## Ca$_4$P$_2$O (#139), +1.5% equibiaxial strain in (110)
rev-vdW-DF2 results
hole eff. mass (directional harmonic avg.): 0.405 m_0
strain energy per atom: 4.014 meV per atom
average in-plane stress (tensile positive): 1.931 GPa

## Co5Cu (P-62m), +1.2% uniaxial strain along [1-100]
PBEsol results
cell length a: 4.297 Å
c: 3.992 Å
crystallographic density D$_x$: 9.397 g/cm^3
⟨d$_{NN}$⟩: 2.450 Å
minimum first-shell distance around Cu: 2.460 Å
longest Cu bond length in the first coordination shell: 2.490 Å

## ReMoTe4 (P-6m2)
rev-vdW-DF2 results
crystallographic density D$_x$: 8.606 g/cm^3
⟨d$_{NN}$⟩: 2.719 Å
cell length a: 3.587 Å
c: 13.72 Å
average distance from the Re site to its 6 nearest neighbors: 2.696 Å

## La3NbO7 (Cmcm)
HSE06 results
calculated band gap: 4.25 eV
experimental value: La3NbO7 (phase not stated): band gap = 3.9 eV (powder)